Simulation summary

Ti2AlC (space group P63/mmc), Li_{i} center by RPBE on r2SCAN geometries (remark: not checked against measurements; a structure wasn't relaxed in its final electronic state) => heat of solution of Li from bulk lithium 1.11 eV
adsorbate-free AlN(10-10), band of the symmetric Si-C stretch of CH3 bonded to Si (mixed with the Al-N stretch of N bonded to three Al and Si; skeletal bend at Al bonded to four N; the higher in wavenumber of 2 such; one mode per cell) at the reacting site after the step SiMe3(NMe2) → SiMe3* + NMe2*, 0.9 nm² surface cell by r2SCAN+rVV10 (remark: not checked against measurements; the product may have lower forms; less sure, as it couples to atoms that were held) => infrared intensity per cell for polarization perpendicular to the surface 0.3 km/mol
amorphous Al2O3 on amorphous InGaZn4O7, O atom (bonded to 1 H at 0.97 Å, 2 Zn at 1.99 to 2.05 Å and 1 In at 2.22 Å; bonded to the added H; 6.7 Å into the amorphous InGaZn4O7 from the other interface) at interstitial H (charge +1; 6.9 Å into the amorphous InGaZn4O7 from the interface) in a stack by HSE06 ΔSCF (remark: atoms' shifts narrowly missed their lab check; one small model of the interface; atoms move off their sites) => XPS binding-energy shift of O 1s from the same atom's defect-free value 1.99 eV
entrance-channel complex of the gas-phase PtF6 + CH3SH → Pt(CH3S)F5 + HF protolysis, spin multiplicity 3 by PW6B95-D3(BJ)//ωB97X-D3(BJ) (remark: not checked against measurements; strong spin-orbit coupling is left out) => ΔH_298 with respect to the isolated reactants -193.7 kJ mol⁻¹
(0001) surface of α-quartz SiO2 at 9.7 F nm⁻², after substitution of 2.8 O nm⁻² by 2 F apiece, 1.44 nm² supercell by r2SCAN+rVV10 => mean QTAIM (Bader) atomic charge of added F bonded to 1 Si -0.86 e, average F–Si bond length of added F bonded to 1 Si 1.570 Å
bare Cu(111), Si atom (bonded to 4 O) of intact adsorbed Si(OMe)4, coverage 1.14 per nm² by PBEsol ΔSCF on r2SCAN+rVV10 geometries (remark: not checked against measurements; the hole is probably overscreened in this small cell) => core-level Si 2p3/2 binding-energy shift (relative to Si bonded to 4 O in gaseous Si(OMe)4, after adding the adsorbate-free surface's work function) 0.03 eV
C (space group Fd-3m), interstitial Na at the Lomer edge dislocation, Burgers vector 1/2⟨110⟩, line along ⟨110⟩, glide plane (001), core structure: 5/7 ring, one defect per 10.1 Å of line by HSE06 on r2SCAN geometries (remark: the same calculation in r2SCAN missed its lab check in Si; the crystal between the cell's cores is strongly sheared) => defect–dislocation interaction energy, attraction counted as positive, Fermi energy 0.03 eV above the valence band edge 9.31 eV, defect–dislocation interaction energy, attraction counted as positive, Fermi energy 4.49 eV above the valence band edge 12.56 eV
hexafluoroacetylacetone (enol) adsorbed on hydroxylated wurtzite ZnO(0001), with 5.6 bridging OH per nm², adsorbed as the whole molecule, 0.92 per square nanometre by r2SCAN+rVV10 (remark: the slab has an unscreened polarization field; a bond of the surface opens) => total Bader charge summed over the adsorbate atoms, net of nuclear charge -0.34 e, adsorption-induced vacuum level shift 1.72 eV
SiH4 on the PF3-modified CoSi2(111) slab (silicon termination, initial PF3 surface density 1.8 per nm²), supercell area of 1.12 nm² by rev-vdW-DF2 => q_Bader(ads) 0.00 e, Δφ on adsorption -0.08 eV, highest harmonic wavenumber of the adsorbate 2187 cm-1
reaction of TaBr4I with HI to form TaBr3I2 and HBr in the gas phase by PBE0-D3(BJ)//ωB97X-D3(BJ) (remark: the same calculation in ωB97M-V missed its lab check on activation energies; the saddle lies below the separated products) => activation enthalpy at 298 K relative to the separated reactants on the singlet surface 7.4 kJ mol⁻¹
InSb:As (F-43m, N_As = 4.5×10²⁰ cm⁻³, 3.12% of Sb sites), ordered neutral dopants, lattice constants fixed at pristine r2SCAN+rVV10 values by DFT (r2SCAN) (remark: not checked against measurements) => mean stress-free linear lattice strain -0.207 %, Δa/a per unit doping concentration -4.60 Å³, calculated Eg(strained) − Eg(unstrained) for the dopant-induced lattice strain alone 0.038 eV
bare Ta(110) following chlorine adsorption, 13.0 × 10¹⁴ cm⁻² Cl added, 0.92 nm² supercell by r2SCAN+rVV10 (remark: from a provisional projection) => ICOHP_avg,before of retained Ta–Ta back bonds for surface Ta that ends up bonded to 3 added Cl -2.38 eV, mean ICOHP of remaining tantalum–tantalum back bonds after the modification at surface Ta attached to 3 added Cl -2.07 eV
Si0.5Ge0.5(100)-(2×1) with one Cl per dimer atom, etch step (*Ge)(*Si)GeCl2 + Cl(g) → (*Si)GeCl3 + *Ge• (Cl• breaking the Ge-Ge back bond; once the site has reacted with 1 Cl2), at a site where one Ge atom starts bonded to Cl at 2.18, Cl at 2.27, Si at 2.44, Ge at 2.53 Å, 1.22 nm² cell by HSE06-D3(BJ)//r2SCAN+rVV10 (remark: this method missed its lab check on barriers; includes the strain of a crowded layer; one random arrangement of the alloy; semilocal DFT tends to lower or remove radicals' barriers; the saddle may be that of another motion) => Ea from the adsorbed state 0.17 eV, reverse barrier 1.83 eV
adsorbed SiHI2 on the Co/Si-terminated (100) surface of CoSi at a cyclopentadienyl precoverage of 1.9 nm⁻², supercell area of 1.56 nm² by optB88-vdW//rev-vdW-DF2 (remark: the same calculation in rev-vdW-DF2 missed its lab check on clean surfaces) => energy of formation from HI(g), SiH4(g) and H2(g) -3.50 eV
chlorinated rutile TiO2(110), with 2.6 terminal Cl and 2.6 bridging Cl per nm², surface Ti atom (bonded to 5 O, and to F of the adsorbate; 2.2 Å below the adsorbate-free surface's top heavy atom) beside reacted F2 (split into 2 × F (on Ti)), surface coverage 0.87 nm⁻² by PBEsol ΔSCF on r2SCAN+rVV10 geometries (remark: its lab check passed, but had no case like this; the substrate's Ti line converged slowly; other products may be lower; less sure, as electrons probably drifted into a level that the hole pulls down; less sure for a transition metal in a compound) => Ti 2p3/2 chemical shift referenced to the substrate's own Ti 2p3/2 line 0.45 eV
reaction of the F⁻ anion with Zr(OH)3–OZr(OH)3 (model compound for ZrO2) that cleaves the Zr–O linkage in water, pathway other than the lowest located, new ligand first coordinates at the metal center, 6 additional waters treated explicitly, 1 molar etchant by PBE0-D3(BJ)/SMD//B3LYP-D4 (remark: this method missed its lab check; the metal has fewer neighbors than in many solids, so may react far more easily than its film; the metal may hold too few waters; ωB97M-V's barriers on metals are below measured ones; forms with a further bridge, which can be much lower, were left out) => ΔG‡(25 °C, largest rise from reactants or any earlier minimum) 50.2 kJ mol⁻¹